- TlSc3Ta11C7S14 (R3): DFT-r2SCAN density 6.60 g/cm³, energy above competing phases 129 meV/atom, cohesive energy 6.56 eV/atom, states at Fermi level 0.29 per eV per atom
- Ti11Mo5N15 (P3m1): DFT-r2SCAN density 6.62 g/cm³, energy above competing phases 65 meV/atom, cohesive energy 6.34 eV/atom, states at Fermi level 0.46 per eV per atom
- TiPd4Zn3 (Im-3m): DFT-r2SCAN density 9.66 g/cm³, energy above competing phases 89 meV/atom, cohesive energy 3.71 eV/atom, states at Fermi level 0.69 per eV per atom
- ordered Na1.5Li0.5O (P-1): DFT-r2SCAN density 2.26 g/cm³, cohesive energy 3.22 eV/atom
- BiIn7Ga16N24 (Pm): DFT-HSE06 density 6.70 g/cm³
- Li3Ca9Nd3Mg34Zn9 (R3m): DFT-r2SCAN density 2.70 g/cm³, states at Fermi level 0.49 per eV per atom
- (C16H17ONTe)(C16H17O2N) (P1): r²SCAN+D4 density 1.51 g/cm³, energy above competing phases 199 meV/atom
- Zn2SiO4 (R-3): DFT-r2SCAN density 4.26 g/cm³, energy above competing phases -33 meV/atom, cohesive energy 4.97 eV/atom; vs observed: density 4 g/cm³ (willemite, specific gravity)
- Sc2Zr2Tl2C3 (P-3m1): DFT-r2SCAN density 7.81 g/cm³, energy above competing phases 2 meV/atom, cohesive energy 5.88 eV/atom, states at Fermi level 0.16 per eV per atom
- K2Li6ThTe6 (R-3): r²SCAN+rVV10 density 4.33 g/cm³, energy above competing phases 21 meV/atom, cohesive energy 3.47 eV/atom
- NaCu5S3 (P6322): DFT-r2SCAN density 5.01 g/cm³, energy above competing phases -15 meV/atom, cohesive energy 3.71 eV/atom, states at Fermi level 0.06 per eV per atom
- Y2AcS4 (Cmcm): DFT-PBEsol density 5.31 g/cm³, energy above competing phases 11 meV/atom, states at Fermi level 0.28 per eV per atom
- CsPt3Ga4 (P4/mmm): r²SCAN+rVV10 density 9.30 g/cm³, energy above competing phases 120 meV/atom, cohesive energy 4.37 eV/atom, states at Fermi level 0.36 per eV per atom
- BeNiF6 (R-3): r²SCAN+rVV10 density 4.19 g/cm³, energy above competing phases 52 meV/atom, cohesive energy 4.04 eV/atom
- CsZr3Ta6N12 (P31m), no spin: DFT-r2SCAN density 8.47 g/cm³, cohesive energy 6.90 eV/atom, states at Fermi level 0.296 per eV per atom
- α-Zn3V2O8: r²SCAN+U density 4.91 g/cm³, energy above competing phases 0 meV/atom; vs observed: density 5000 kg/m³